Calculated properties

Calculations on an orthorhombic NaBF₄(100) slab (3.4 Å thick layer) with DFT (r2SCAN) yield an average distance from each atom to its closest neighbor of 1.545 angstrom, a vertical distance between the film's topmost and bottommost nuclei of 2.265 angstrom and a shortest interatomic distance d_min of 1.392 angstrom.